Simulation summary

r2SCAN gives the (010) surface of HfZrNbN3 (Imm2) (9.0 Å film) a surface energy of 1.59 J/m2. PET-OMat-S (machine-learned potential) predicts that the (11-20) face of PtCoO2 delafossite (5.6 Å film) has a surface energy of 1.42 J/m2.